Q: What does HSE06 give for Ca3Bi2 in P-3m1?
A: The calculated electronic band gap is 1.01 eV.